Simulation summary

r2SCAN meta-GGA gives Al substituting for Pt in PtPd4InGe [P4/mmm] (1 in 4) a lattice constant a of 4.046 Å, a unit-cell parameter c of 6.914 Å, an average distance from the dopant site to its 12 nearest neighbors of 2.818 Å and a relative change in volume per atom of 0.025 %.
r2SCAN meta-GGA predicts that Bi substituting for Te (site 2 of 2) in CaAl2Te4 [Cccm] (1 in 16) has a lattice constant a of 6.795 Å, a length of lattice vector b of 11.57 Å, a unit-cell parameter c of 11.50 Å, an average distance from the dopant site to its 2 nearest neighbors of 2.733 Å and a relative change in volume per atom of 0.284 %.
r2SCAN meta-GGA gives La substituting for Ba (La_Ba) in ordered Ba0.5Sr0.5 [P63/mmc] (1 in 18) a lattice constant a of 4.372 Å, a unit-cell parameter c of 14.40 Å, an average distance from the dopant site to its 12 nearest neighbors of 4.291 Å and a relative change in volume per atom of -1.720 %.
r2SCAN meta-GGA gives Fe substituting for Mn (Fe_Mn) in manganese(II) sulfide [I-4m2] (1 in 16) a lattice constant a of 3.941 Å, a unit-cell parameter c of 5.444 Å, an average distance from the dopant site to its 4 nearest neighbors of 2.338 Å and a relative change in volume per atom of -0.693 %.
r2SCAN meta-GGA predicts that Sn substituting for As (Sn_As) (site 4 of 4) in Ga7NP2As4 [P1] (1 in 8) (remark: doubtful: the cells may differ in a second way, such as a distortion that only some of them made, so their differences needn't come from the stated change) has a lattice constant a of 3.909 Å, a length of lattice vector b of 6.719 Å, a unit-cell parameter c of 11.62 Å, an average distance from the dopant site to its 4 nearest neighbors of 2.589 Å and a relative change in volume per atom of 3.401 %.
r2SCAN meta-GGA gives LaPd2Au [Pmma] a lattice constant a of 5.404 Å, a length of lattice vector b of 4.374 Å, a unit-cell parameter c of 6.965 Å, a density of 11.07 g cm⁻³, an average distance from each atom to its closest neighbor of 2.778 Å and a minimum nearest-neighbour distance of 2.702 Å.
r2SCAN meta-GGA gives Hf substituting for Ti (Hf_Ti) (site 2 of 2) in Th2S3-type titanium(III) oxide [Pnma] (1 in 16) a lattice constant a of 7.857 Å, a length of lattice vector b of 2.852 Å, a unit-cell parameter c of 8.146 Å, an average distance from the dopant site to its 7 nearest neighbors of 2.133 Å and a relative change in volume per atom of 1.415 %.
r2SCAN meta-GGA gives Co7Al12 [P-1] a lattice constant a of 4.671 Å, a length of lattice vector b of 6.290 Å and a unit-cell parameter c of 8.640 Å.
HSE06 hybrid DFT predicts that NaAgC2 [P4/mmm] has a lattice constant a of 3.786 Å, a unit-cell parameter c of 5.328 Å, a density of 3.367 g cm⁻³, an average distance from each atom to its closest neighbor of 1.817 Å and a minimum nearest-neighbour distance of 1.237 Å.
HSE06 hybrid DFT gives Rh substituting for Sr (Rh_Sr) in cubic perovskite strontium metasilicate (1 in 8) a lattice constant a of 3.638 Å, an average distance from the dopant site to its 12 nearest neighbors of 2.553 Å and a relative change in volume per atom of -0.875 %.
GGA-PBEsol predicts that As substituting for O (4-fold site) in Zn3V2O8 [Cmce] (1 in 16) has a lattice constant a of 6.219 Å, a length of lattice vector b of 11.84 Å, a unit-cell parameter c of 8.397 Å, an average distance from the dopant site to its 4 nearest neighbors of 2.417 Å and a relative change in volume per atom of 7.776 %.
r2SCAN meta-GGA predicts that La4AlSn3 [Pmm2] has a lattice constant a of 4.412 Å, a length of lattice vector b of 4.827 Å and a unit-cell parameter c of 11.94 Å.
GGA-PBEsol gives Mo substituting for Ge in MnCo2Ge [Fm-3m] (1 in 8) a lattice constant a of 5.679 Å, an average distance from the dopant site to its 8 nearest neighbors of 2.459 Å and a relative change in volume per atom of 1.388 %.
r2SCAN meta-GGA predicts that W substituting for Mo (W_Mo) in ZrMo2N3 [P63/mcm] (1 in 12) has a lattice constant a of 5.069 Å, a unit-cell parameter c of 5.769 Å, an average distance from the dopant site to its 6 nearest neighbors of 2.182 Å and a relative change in volume per atom of 0.012 %.
r2SCAN+rVV10 predicts that Se substituting for Br (site 1 of 2) in Tl2ReBr6 [C2/m] (1 in 24) (remark: not the ground state) has a lattice constant a of 12.41 Å, a length of lattice vector b of 7.212 Å, a unit-cell parameter c of 6.055 Å, a ⟨dNN⟩ at the dopant site of 2.295 Å and a relative change in volume per atom of -0.930 %.
r2SCAN meta-GGA predicts that W substituting for Ta (W_Ta) (15-fold site) in Ta7Ir6 [R-3m] (1 in 28) has a lattice constant a of 5.250 Å, a unit-cell parameter c of 26.74 Å, an average distance from the dopant site to its 15 nearest neighbors of 3.028 Å and a relative change in volume per atom of -0.220 %.